In and Gd co-doped wurtzite AlN (8.33% and 8.33% of cation sites, respectively), cell and ions relaxed to zero stress, single Al40In4Gd4N48 SQS cell by r2SCAN+rVV10 (remark: this method missed its lab check) → ion-clamped dielectric constant perpendicular to c 4.74, extraordinary component of the high-frequency dielectric tensor, E ∥ c 4.88